Calculated properties

Q: What does r2SCAN give for Na12Mg2In8Ge2Se5S19 (Pm)?
A: The atomic volume is 21 Å³ per atom.

Q: What does r2SCAN give for CaAs2O6 (C2/c)?
A: The atomic volume is 15 Å³ per atom.